Simulation summary

layered hexagonal phase of BeO with a magnesium cation fraction of 8.33%, constrained to stay flat, fully relaxed Be₄₄Mg₄O₄₈ supercell, one special quasi-random structure
functional: r2SCAN+rVV10
mean Bader charge of Be: 1.76 e
mean Bader charge of Mg: 1.74 e
mean Bader charge of O: -1.76 e